* RuRh2Co2Al5 (P2/m): r²SCAN average distance d_avg from Ru to the 8 nearest atoms 2.530 Å, average distance d_avg from Rh to the 8 nearest atoms 2.562 Å